First-principles data

| formula | space group | functional | result |
|---|---|---|---|
| PtTeSe | P3m1 | r2SCAN+rVV10 | Se 4p orbital occupancy per atom 4.4; centroid of the occupied Se 4p PDOS (EF = 0) -3.95 eV |
| RbIO2Cl2 | Cmcm | r2SCAN+rVV10 | first-neighbor distance r(I–O) 1.79 Å; first-neighbor distance r(I–Cl) 2.55 Å; first-neighbor distance r(Rb–O) 2.77 Å |
| Sr2Al2SiO7 | P21 | DFT (r2SCAN) | energy above the ground-state hull 0.0 meV/atom; cohesive energy Ec 6.27 eV/atom; crystal density 3.79 g/cm³ |
| Cs2CaHgSb2 | Ibam | r2SCAN+rVV10 | unsigned quadrupole coupling constant (QCC) of Ca 1.89 MHz; highest-frequency Ca NQR line 0.378 MHz; electric field gradient Vzz at Sb -25.7 ×10²¹ V/m²; asymmetry parameter η of the Sb EFG tensor 0.37; unsigned quadrupole coupling constant (QCC) of Sb 338 MHz; highest-frequency Sb NQR line 98.7 MHz |
| Ni2RhSe4 | P-1 | DFT (r2SCAN) | V/N 17.6 A^3/atom |
| NaInGeS4 | Cmcm | r2SCAN+rVV10 | energy above the ground-state hull 34 meV/atom; cohesive energy Ec 3.66 eV/atom; crystal density 3.37 g/cm³ |
| Nb4MnRu5 | C2/m | DFT (r2SCAN) | mean atomic spin moment of manganese including its induced spin density 2.74 Bohr magnetons |
| SrZr3O4F6 | Fm-3m | DFT (r2SCAN) | K0 170 GPa |